Task: estimate the r2SCAN meta-GGA result for CmBN2 (R-3c).
Answer: hole effective mass in the ab plane 2.1 m0 and mh* along c 5.2 m0

Q: What does r2SCAN+rVV10 give for C8H14O12Sr2 (P21/c)?
A: The effective hole mass parallel to b is 8.8 m0, the hole effective mass mh* at 7° from the (001) normal is 11 m0 and the effective mass of holes at 7° to the a-axis is 24 m0.

Task: estimate the r2SCAN meta-GGA result for RbNaSb2O4 (C2).
Answer: hole eff. mass (13° from c) 1.5 m0, mh at 13° to the (100) plane normal 7.2 m0 and effective hole mass parallel to b 7.7 m0

Task: estimate the r2SCAN+rVV10 result for NbVS4 (Cmm2).
Answer: effective mass of holes in the a direction 2.4 m0, effective hole mass parallel to b 4.5 m0 and mh* along c 7.3 m0

Q: What does r2SCAN+U give for CuNiCr2O8 (C2/m)?
A: The mh* along c is 1.8 m0, the effective hole mass parallel to b is 3.9 m0 and the effective mass of holes normal to the (100) plane is 20 m0.

Task: estimate the r2SCAN meta-GGA result for In2GaAlS6 (C2/c).
Answer: effective hole mass parallel to b 1.4 m0, mh at 13° to the (100) plane normal 2.1 m0 and hole eff. mass (13° from c) 4.8 m0

Q: What does r2SCAN+rVV10 give for KNa2NbBr8 (P-1)?
A: The hole effective mass at 16° from [10−1] is 5.3 m0, the hole effective mass at 20° from [1−11] is 9.2 m0 and the hole effective mass at 22° from [111] is 12 m0.

Q: What does r2SCAN+rVV10 give for Ag2PbF6 (P-1)?
A: The effective mass of holes in the a direction is 0.58 m0 and the hole effective mass mh* at 3° from the (001) normal is 14 m0.

Q: What does r2SCAN meta-GGA give for Li2RaMg(PO4)2 (P-3)?
A: The hole effective mass in the ab plane is 3.5 m0 and the mh* along c is 4.1 m0.

Task: estimate the r2SCAN+rVV10 result for K2PtCl4 (P4/mmm).
Answer: hole effective mass in the ab plane 28 m0 and mh* along c 0.93 m0

Q: What does r2SCAN meta-GGA give for TeO3 (Pnma)?
A: The effective hole mass parallel to b is 1.9 m0, the effective mass of holes in the a direction is 3.5 m0 and the mh* along c is 5.9 m0.

Q: What does r2SCAN meta-GGA give for Cs2SrNb2O7 (C2/m)?
A: The effective mass of holes in the a direction is 2.2 m0 and the effective hole mass parallel to b is 2.2 m0.